Calculations on the band of the N-H stretch of weakly hydrogen-bonded NH bonded to two Si (2 modes per cell) at the reacting site before the step N-H* + SiHCl3 → N-SiHCl2* + HCl on (0001)-oriented β-Si$_{3}$N$_{4}$ with 6.0 NH$_{2}$ and 6.0 NH surface species per nm² (1.5 nm² cell) with r2SCAN+rVV10 (remark: not checked against measurements) yield an infrared intensity (per cell, field normal to the surface) of 22 km/mol.

Calculations on the band of the umbrella of CH3 bonded to Si (3 modes per cell) at the reacting site before the step O-SiMe3* + GaMe3 → O-GaMe2* + SiMe4 (earlier: SiMe3(NMe2) binds at O-H and loses NMe2 as HNMe2) on α-cristobalite SiO$_{2}$(101) surface with 4.9 single silanol groups per nm² (1.6 nm² cell) with r2SCAN+rVV10 (remark: not checked against measurements) yield an infrared intensity (per cell, field normal to the surface) of 18 km/mol.

With r2SCAN+rVV10, we obtain for the band of the wag of SiH2 bonded to Ge and Si (one mode per cell) at the reacting site before the step SiH2* → SiH* + H* (bridging neighbouring atoms of two dimers in one row (Si and Ge)) on otherwise uncovered (001) face of silicon in its 2×1 reconstruction (2.4 nm² cell) (remark: not checked against measurements) an infrared intensity (per cell, field normal to the surface) of 0.3 km/mol.

Calculations on the band of the Mo-C stretch of CH3 bonded to Mo and Si (mixed with the skeletal bend at Si bonded to three C and three Mo; one mode per cell) at the reacting site after the step SiHMe3 → SiMe3* + H* on Mo(110) with no preadsorbed species (1.1 nm² cell) with rev-vdW-DF2 (remark: not checked against measurements; the product may have lower forms) yield an infrared intensity (per cell, field normal to the surface) of 5.8 km/mol.

With r2SCAN+rVV10, we obtain for the band of the antisymmetric As-H stretch of AsH2 bonded to Ge (one mode per cell) at the reacting site after the step AsH3(g) + H* → AsH2* + H2(g) (at a surface Ge atom) on Ge(111) with an adlayer of H (1.2 nm² cell) (remark: not checked against measurements; the product may have lower forms) an infrared intensity (per cell, field normal to the surface) of 0.0 km/mol.

Calculations on the band of the rock of CH3 bonded to N (mixed with the antisymmetric deformation of CH3 bonded to N; the highest in wavenumber of 3 such; 3 modes per cell) at the reacting site after the step Si-H* + Hf(NMe2)4 → Si-Hf(NMe2)3* + HNMe2 on H-terminated 4H-SiC(0001) (one H per surface Si atom) (1.0 nm² cell) with PBEsol (remark: not checked against measurements; the product may have lower forms; rough, from few k-points) yield an infrared intensity (per cell, summed over both in-plane directions) of 150 km/mol.

Calculations on the band of the antisymmetric C-H stretch of CH3 bonded to Si (6 modes per cell) at the reacting site after the step O-H* + SiMe3(NMe2) → O-SiMe3* + HNMe2 on hydroxylated hexagonal La2O3(0001), with 10.0 OH per nm² (1.2 nm² cell) with rev-vdW-DF2 (remark: not checked against measurements; one of several forms of this termination; the product may have lower forms) yield an infrared intensity (per cell, field normal to the surface) of 32 km/mol.

Calculations on the band of the antisymmetric C-H stretch of CH3 bonded to two Rh (one mode per cell) at the reacting site after the step OMe* → O* + CH3* (earlier: OMe is adsorbed alone) on Rh(111) with no preadsorbed species (1.0 nm² cell) with rev-vdW-DF2 (remark: not checked against measurements; the product may have lower forms) yield an infrared intensity (per cell, field normal to the surface) of 0.0 km/mol.

Calculations on the band of the antisymmetric C-H stretch of CH3 bonded to Si (the 2nd highest in wavenumber of 3 such; 2 modes per cell) at the reacting site after the step SiMe3(NMe2) → SiMe3* + NMe2* on bare GaN(10$\bar{1}$0) surface (1.0 nm² cell) with PBEsol (remark: not checked against measurements; the product may have lower forms) yield an infrared intensity (per cell, field normal to the surface) of 0.0 km/mol.

With PBEsol, we obtain for the band of the Al-N stretch of NH2 bonded to Al (one mode per cell) at the reacting site after the step N-H* + SiMe3(NMe2) → N-SiMe3* + HNMe2 on (NH$_{2}$ + H)/AlN(10$\bar{1}$0) at full coverage (one NH$_{2}$ atop each surface Al, one H atop each surface N) (0.9 nm² cell) (remark: not checked against measurements; the product may have lower forms) an infrared intensity (per cell, field normal to the surface) of 17 km/mol.

Calculations on the band of the symmetric N-C stretch of CH3 bonded to N (one mode per cell) at the reacting site after the step SiMe3(NMe2) → SiMe3* + NMe2* on ruthenium(0001) carrying a quarter monolayer of oxygen in hcp hollows, (2×2) (1.0 nm² cell) with PBEsol (remark: not checked against measurements; the product may have lower forms) yield an infrared intensity (per cell, field normal to the surface) of 4.4 km/mol.

Calculations on the band of the O-H stretch of OH bonded to two Hf (the lower in wavenumber of 2 such; one mode per cell) at the reacting site after the step O-H* + O-MoO2Cl* → (O)2MoO2* + HCl (earlier: MoO2Cl2 binds at O-H and loses Cl as HCl) on hydroxylated monoclinic HfO2(001), with 7.6 bridging OH per nm² (1.1 nm² cell) with PBEsol (remark: not checked against measurements; the product may have lower forms; rough, from few k-points) yield an infrared intensity (per cell, summed over both in-plane directions) of 47 km/mol.